Cu2O(100) with 5.6×10¹⁴ cm⁻² bridging OH (copper native oxide model), reaction O-H* + Hf(NMe2)4 → O-Hf(NMe2)3* + HNMe2 (Hf(NMe2)4 = tetrakis(dimethylamido)hafnium) at a full inhibitor layer of bis(dimethylamino)dimethylsilane (bound by SiMe2(NMe2)2 + H* → SiC4H12N* + C2H7N; 1.4 per nm²), A = 1.43 nm², P = 10 Pa
functional: transition-state theory on rev-vdW-DF2//r2SCAN+rVV10
remark: not checked against measurements; an unconfirmed saddle; with estimated vibrations
log10 of the net rate per site in s⁻¹, ignoring competing reactions (150 °C): -5.5
log10 of the net rate per site in s⁻¹, ignoring competing reactions (250 °C): -5.5
log10 of the net rate per site in s⁻¹, ignoring competing reactions (350 °C): -5.4